crystal  method  remark  ΔH_r(T = 298 K) [kJ mol⁻¹]
the gas-phase protolysis ZrCl4 + N2H4 → Zr(NH2NH)Cl3 + HCl  CCSD(T)//ωB97X-D3(BJ)  the same calculation in ωB97M-V missed its lab check on transition metals' reaction enthalpies  11.2